According to r2SCAN+rVV10, Sc2CI2 [P-3c1] has a volume of 23.6 Å³ per atom.

According to r2SCAN+rVV10, the (01-12) surface plane of In2Se [P-3m1] has a surface energy of 0.40 J/m².

According to r2SCAN, the (01-11) surface plane of Rh3Ge2 [P-3m1] has a work function of 4.76 eV.

According to r2SCAN+rVV10, Lu3Pd4 [I4/mmm] has a formation energy of -0.92 eV per atom.

According to r2SCAN+rVV10, NaSrAlH2F4 [P321] has a net magnetic moment of 0.00 μB per atom.

According to r2SCAN+rVV10, Ti2Cd2B3 [P-3m1] has a formation energy of -0.74 eV per atom.

At the r2SCAN level, Co2Ge3 [C2/c] shows a formation energy of 0.02 eV per atom.

According to r2SCAN+rVV10, Y6Mg3O2N2Se6F2 [P-1] has a shear modulus of 55 GPa and a Young's modulus of 137 GPa.

At the r2SCAN level, the (0001) surface plane of HfC3 [P-3] shows a work function of 3.44 eV.

At the DD-RSH-CAM with spin-orbit coupling level, La3Bi5O8I4Cl4 [Pmm2] shows a calculated band gap of 2.43 eV.

According to r2SCAN, Cd2AlPaO6 [P21/c] has a bulk modulus of 180 GPa.

At the r2SCAN level, a N substitutional on O in NaW2O5(AsO4) [P212121] shows a room-temperature width of the acceptor's emission band of 0.76 eV.

At the LDA against the same mixture level, La3AlC [Pm-3m] (compare: mixture) shows an energy in LDA above the mixture of its competing phases of 90 meV per atom.

According to r2SCAN+rVV10, Ga5Al3F22 [P1] has a bulk modulus of 44 GPa.

At the r2SCAN+rVV10 level, KRu4Ga2Al3 [P4/nmm] shows a density of 5.80 g/cm³, a cohesive energy of 4.94 eV/atom and a states at Fermi level of 0.665 per eV per atom.

According to r2SCAN+rVV10, Rb2CuTaSe4 [Fddd] has a formation energy of -1.11 eV per atom.